crystal; symmetry; case; method; surface energy σ [J/m²]
B2 TcV (110); -; TcV termination above TcV; r2SCAN; 3.2
TaY2LaO7 (011); No. 63; O termination above 2 O; r2SCAN; 0.9
Heusler GaNi2Sc (110); -; GaNi2Sc termination above GaNi2Sc; r2SCAN; 1.5
Ni2BaGe (011); No. 59; Ba termination above Ni; r2SCAN; 1.1
half-Heusler SnAuMg (110); No. 216; SnAuMg termination above SnAuMg; r2SCAN; 0.9
Zr3In; Pm-3m; (111) surface, ending in Zr3In over Zr3In; r2SCAN; 1.7
SnSO4; Pnma; (001) surface, ending in O over O and S; r2SCAN+rVV10; 0.4
Ba3Ga2ZrO8; P-3m1; (01-12) surface, ending in O (out of BaO2) over BaO and Ga; r2SCAN; 0.9